Simulation summary

Calculations on the Co1 Ta1(110) surface (Cmcm, no. 63) (12.7 Å thick layer) with HISS yield a calculated Eg of 0.00 eV.

Calculations on a thin (110)-oriented layer of Co2 Ni1 Ru2 Si10 (film thickness ~9 Å, plane indexed on the ordered lattice, Ir replacing the outermost Co atoms) with r²SCAN yield a calculated Eg of 0.00 eV.

With MS-PBEl, we obtain for the In1 Nb1 Ti2(110) surface (Fm-3m, no. 225) (9.2 Å thick layer) a calculated Eg of 0.00 eV.

With HSE06, we obtain for Ni1 Pt1 Zn3 (C2/c, no. 15) a calculated Eg of 0.00 eV.

Calculations on the As2 Ca1 La2(100) surface (P4/mbm, no. 127) (4.0 Å thick layer) with HSE06 yield a calculated Eg of 0.00 eV.

Calculations on the Ge1 Te4 Y5(001) surface (I4/m, no. 87) (6.0 Å thick layer) with HSE06 yield a calculated Eg of 0.00 eV.

Calculations on Ag3 Ga1 Mg1 Zn1 (P2_1/m, no. 11) with WC yield a calculated Eg of 0.00 eV.

With N12-SX, we obtain for the Au1 Pd2 Y2(100) surface (P4/mbm, no. 127) (7.4 Å thick layer) a calculated Eg of 0.00 eV.

With PBEsol, we obtain for a thin (001)-oriented layer of Mo1 Si2 (slab thickness of about 8 Å) a calculated Eg of 0.00 eV.

Calculations on Nb1 O6 Sn1 Ta1 (Cm, no. 8) with HSEsol yield a calculated Eg of 3.26 eV.

Calculations on Mn2 Pb1 Sn3 (Fmm2, no. 42) with r²SCAN yield a calculated Eg of 0.00 eV.

With rSCAN, we obtain for ordered Nb3Te0.5Se0.5 (Pm-3, no. 200) a calculated Eg of 0.00 eV.

Calculations on a 2D sheet of ordered Hf0.8Zr0.2Se2 (C2/m, no. 12) (1-layer) with rVV10 yield a calculated Eg of 0.60 eV.

Calculations on a thin (10-10)-oriented layer of Ge2 La1 Mg1 Pd2 (~8 Å thick, indexed on the ordered crystal's axes) with LDA yield a calculated Eg of 0.00 eV.

Calculations on the Mg1 Pb2 S1 Se2(010) surface (Imm2, no. 44) (11.8 Å thick layer) with HISS yield a calculated Eg of 1.61 eV.

Calculations on AuIn (P63/mmc) with optB86b-vdW yield a calculated Eg of 0.00 eV. As measured, AuIn (phase not stated) has a band gap of 0 eV (a metal, no gap).